Formula & Space group & System & Functional & Atomic volume [Å³/atom] \\
\hline
RuNi2 & Amm2, no. 38 & - & PET-OMat-S (machine-learned potential) & 11.9 \\
Hf4Zr2NbN7 & C2/m & +3% uniaxial strain along [001] & DFT (PBE) & 11.8 \\
TiVC2 & Fd-3m, no. 227 & - & GFN1-xTB (tight binding) & 9.1 \\
zinc-blende SiGe & F-43m & - & DFT-LDA & 20.9 \\
Si3As4 & P63/m, no. 176 & - & PBE+D2 & 24.9 \\
spinel CdGa2O4 & Fd-3m & +0.5% biaxial strain in the (001) plane & GFN1-xTB (tight binding) & 12.3 \\
SnSi5C6 & Pm, no. 6 & -1.5% biaxial strain in the (001) plane & DFT (PBEsol) & 10.9 \\
Pb4SSeTe2 & P2/m, no. 10 & - & GFN1-xTB (tight binding) & 27.2 \\